hexagonal In1 N2 Sc4 Si1 [#187]; DFT-r2SCAN; ⟨q_Bader⟩(Sc): 1.62 e; ⟨q_Bader⟩(In): -1.15 e; ⟨q_Bader⟩(Si): -1.32 e; ⟨q_Bader⟩(N): -2.00 e
tetragonal F11 Li1 Ra1 Zr2 [#87]; DFT-r2SCAN; ⟨q_Bader⟩(Li): 0.92 e; ⟨q_Bader⟩(Ra): 1.82 e; ⟨q_Bader⟩(Zr): 2.90 e; ⟨q_Bader⟩(F): -0.78 e
hexagonal As4 Co6 Mn1 [#187]; DFT-r2SCAN; ⟨q_Bader⟩(Mn): 1.01 e; ⟨q_Bader⟩(Co): 0.13 e; ⟨q_Bader⟩(As): -0.45 e
Ca8Mg2Ni [C2/m]; DFT-r2SCAN; ⟨q_Bader⟩(Ca): 1.08 e; ⟨q_Bader⟩(Mg): -2.59 e; ⟨q_Bader⟩(Ni): -3.47 e